DFT results

Q: What does the study of a defect (r2SCAN, against HSE06's band edges) give for interstitial zinc (Zn_{i}) in AgCuHgSnSe4 [I-4, #82]?
A: The defect formation energy E_f (E_F at midgap, most favorable chemical potentials) is 0.84 eV and the energy to form the interstitial from its elemental reservoir at a mid-gap Fermi level is -0.41 eV.

Task: estimate the r2SCAN meta-GGA result for CdGa2Se2 [R-3m, #166] (remark: or more).
Answer: splitting between the top two valence bands at the VBM 3.00 eV

Q: What does r2SCAN+rVV10 give for Nb2B [I4/mcm]?
A: The formation energy is -0.51 eV atom⁻¹.

Q: What does r2SCAN meta-GGA give for TmBiO3 [R3c, #161] (remark: 4f moments left out)?
A: The magnetic moment per atom is 0.00 μB/atom.

Task: estimate the PBEsol, for its lowest face result for zinc-blende InSb.
Answer: surface energy 0.44 J/m² and E_vac − E_VBM for this surface 4.53 eV

Q: What does r2SCAN meta-GGA give for a K2ZnTiO4(201) slab [Pca21, #29]?
A: The γ_surf is 0.68 J/m².

Task: estimate the r2SCAN+rVV10 result for Ba(C3H2O3N3)2·2H2O [P-1, #2].
Answer: magnetic moment per atom 0.00 μB/atom

Task: estimate the r2SCAN+rVV10 result for BiS2 [C2/m, #12].
Answer: volume 24.0 A^3/atom

Task: estimate the DFT (PBEsol) result for Ba2O(SeO4) [P21/c, #14].
Answer: shear modulus 20 GPa and modulus of elasticity 52 GPa

Task: estimate the HSE06 with spin-orbit coupling where it matters, at 300 K result for Zr3SiO8 [I-42m, #121].
Answer: electron density-of-states effective mass (HSE06) 2.75 m₀

Q: What does r2SCAN+U give for the (001) surface of Ca2TaMoO6 [P21/c] (on: cation)?
A: The NH3 adsorption energy (ΔE_ads) at a cationic metal or metalloid center is -1.37 eV.

Task: estimate the r2SCAN meta-GGA result for MgZrBi [P4/nmm].
Answer: shear modulus 37 GPa and modulus of elasticity 95 GPa

Task: estimate the BEEF-vdW, on RPBE's structures result for the (001) surface of MgAlSi [Pnma].
Answer: E_ads(H) from BEEF-vdW -0.17 eV, CO adsorption energy (BEEF-vdW) -0.50 eV and BEEF-vdW adsorption energy of H relative to that of CO 0.32 eV

Measurements on Zr (P63/mmc) find a work function of 4 eV.
Q: What does r2SCAN+rVV10 give for the (10-13) surface of alpha-Zr [P63/mmc]?
A: The vacuum work function is 3.61 eV.

Q: What does DD-r2SCANH with spin-orbit coupling give for Ag2CdSnSeS3 [Cm, #8]?
A: The theoretical energy gap is 1.28 eV.

Q: What does DFT (PBEsol) give for a Ti8Si(31-1) slab [C2/m, #12]?
A: The vacuum work function is 3.53 eV.